Calculated properties

| crystal | space group | case | theory | isotropic ¹⁴N hyperfine coupling a [MHz] | axial ¹⁴N hyperfine coupling b (A∥ = a + 2b) [MHz] | quadrupole coupling eQVzz/h of ¹⁴N [MHz] | net spin on the atom (in its Voronoi cell) [electrons] |
|---|---|---|---|---|---|---|---|
| wurtzite AlN | P63mc | Sb on N's site, charge -1, spin 1/2, about Cs symmetry, nucleus: N with 4 Al at 1.86 to 1.92 Å, 1.92 Å from the atom with the most spin, mean of 2 alike | PBEsol on HSE06 geometries | 34.9 | 1.73 | -1.09 | 0.049 |